Q: What does VASP (PBEsol) give for Si with 4×10¹⁴ cm⁻³ Ga at +0.45% strain?
A: The dopant ionisation energy is 41.0 meV and the √⟨r²⟩ is 2.61 nm.

Q: What does VASP (r2SCAN) give for GaP with 1.5×10¹³ cm⁻³ Mg at +0.6% strain?
A: The dopant ionisation energy is 44.4 meV and the freezeout temperature is 52.6 K.